Simulation summary

formula & case & method & remark & result \\
\hline
zinc- and tantalum-codoped wurtzite AlN, with 25% and 12.5% of cation sites occupied, respectively & 0 GPa, Al₃₀Zn₁₂Ta₆N₄₈ quasirandom supercell, single configuration & r2SCAN+rVV10 & - & average volume per cation 22.33 Å³; c/a axial ratio 1.593; mean wurtzite internal parameter u 0.3824 \\
polar orthorhombic (Pca21) Hf₀.₅Zr₀.₅O₂ with La on 6.25% of the cation sites and compensating vacancies on 1.56% of the O sites & biaxially strained (+2%) (111) film, single Hf₁₅Zr₁₅La₂O₆₃ SQS, coherent polarization reversal through the tetragonal structure & r2SCAN+rVV10 & the tetragonal structure is distorted & transition-state cell volume normalized per cation site 34.74 Å³; theoretical electronic band gap (at the transition state) 3.8 eV \\
La,Ga-codoped polar orthorhombic (Pca2_1) ZrO₂ with La on 3.12% and Ga on 3.12% of the cation sites and compensating vacancies on 1.56% of the O sites & σ = 0, Zr₃₀LaGaO₆₃ SQS (one configuration), lowest path found for P reversal of 32 f.u., no constraint on the path & r2SCAN+rVV10 & - & transition-state cell volume normalized per cation site 34.28 Å³; theoretical electronic band gap (at the transition state) 4.0 eV \\
polar orthorhombic (Pca21) Hf₀.₅Zr₀.₅O₂ with Al on 6.25% of the cation sites and compensating vacancies on 1.56% of the O sites & biaxially strained (0%) (001) film, single Hf₁₅Zr₁₅Al₂O₆₃ SQS, coherent polarization reversal through the tetragonal structure & r2SCAN+rVV10 & the tetragonal structure is distorted & transition-state cell volume normalized per cation site 33.33 Å³; theoretical electronic band gap (at the transition state) 4.1 eV \\
rock-salt GaN doped with 50 at.% In (cation basis) & 0 GPa, Ga₂₄In₂₄N₄₈ quasirandom supercell, single configuration & r2SCAN+rVV10 & - & average volume per cation 22.55 Å³ \\
Ga-substituted Al₀.₆₇Sc₀.₃₃N in the layered hexagonal phase, kept flat, with Ga at 8.33% cation-site occupancy & epitaxial constraint: wurtzite-phase (0001), biaxial strain +3%, single quasirandom configuration, Al₂₈Sc₁₆Ga₄N₄₈ & r2SCAN+rVV10 & - & average volume per cation 21.51 Å³; c/a axial ratio 1.305; mean in-plane stress (tensile positive) -8.6 GPa \\
polar orthorhombic (Pca21) ZrO₂ with Ba on 3.12% of the cation sites and compensating vacancies on 1.56% of the O sites & (001) layer biaxially strained by -3%, one Zr₃₁BaO₆₃ quasirandom cell, no configurational averaging & r2SCAN+rVV10 & - & average volume per cation 32.87 Å³; mean polar shift of the anions from ideal fluorite positions 0.321 Å; mean in-plane stress (tensile positive) -13.9 GPa \\
(Li, Ga) co-doped layered hexagonal ZnO with 4.17% Li and 4.17% Ga on the cation sites, layers held flat & 0 GPa, Zn₄₄Li₂Ga₂O₄₈ quasirandom supercell, single configuration & r2SCAN+rVV10 & - & average volume per cation 22.25 Å³; c/a axial ratio 1.301 \\
wurtzite-structure ZnO with 66.7% of its cation sites occupied by Mg & film orientation (0001), biaxial strain -2%, one Mg₃₂Zn₁₆O₄₈ SQS, switching path: uniform, via layered hexagonal & r2SCAN+rVV10 & - & transition-state cell volume normalized per cation site 20.28 Å³; axial ratio c/a of the saddle-point configuration 1.440; theoretical electronic band gap (at the transition state) 3.3 eV \\
sphalerite-structure AlN:In (41.7 at.% of cations) & 0 GPa, Al₂₈In₂₀N₄₈ quasirandom supercell, single configuration & r2SCAN+rVV10 & - & average volume per cation 24.57 Å³ \\
Ba:HfO₂ in the antipolar Pbca phase, 3.12 cation% Ba, with compensating V_O on 1.56% of O sites & epitaxially strained to the (111) plane of the polar phase at 0% biaxial strain, in its own lowest-energy orientation, single Hf₃₁BaO₆₃ SQS & r2SCAN+rVV10 & - & average volume per cation 33.40 Å³; mean in-plane stress (tensile positive) 1.2 GPa \\
tetragonal (P42/nmc) HfO2 with In on 6.25% of the cation sites and Nb on 6.25% of the cation sites & stress-free, one quasi-random Hf28In2Nb2O64 cell & r2SCAN+rVV10 & the tetragonal cell is distorted, and is tetragonal only on average & average volume per cation 33.30 Å³ \\
wurtzite-structure AlN with 8.33% of its cation sites occupied by La & (0001) film, εxx = εyy = +1%, single SQS cell (Al₄₄La₄N₄₈), lowest unconstrained switching pathway found, 48 f.u. switched & r2SCAN+rVV10 & - & transition-state cell volume normalized per cation site 22.98 Å³; axial ratio c/a of the saddle-point configuration 1.602; theoretical electronic band gap (at the transition state) 3.0 eV \\
aluminum-doped tetragonal ZrO₂ (P42/nmc), 6.25% of cation sites, with O vacancies on 1.56% (compensating) plus 1.56% (uncompensated) of O sites & 0 GPa, Zr₃₀Al₂O₆₂ quasirandom supercell, single configuration & r2SCAN+rVV10 & - & average volume per cation 33.13 Å³ \\
polar orthorhombic ZrO₂ (space group Pca2_1) with 6.25% of the cations replaced by Lu and 6.25% by Nb & σ = 0, Zr₂₈Lu₂Nb₂O₆₄ SQS (one configuration), lowest path found for P reversal of 32 f.u., no constraint on the path & r2SCAN+rVV10 & - & transition-state cell volume normalized per cation site 34.03 Å³; theoretical electronic band gap (at the transition state) 3.7 eV \\
layered hexagonal (held flat) Zn0.67Mg0.33O with uncompensated vacancies on 2.08% of the O sites & stress-free, one quasi-random Zn32Mg16O47 cell & r2SCAN+rVV10 & - & average volume per cation 22.08 Å³; c/a axial ratio 1.264 \\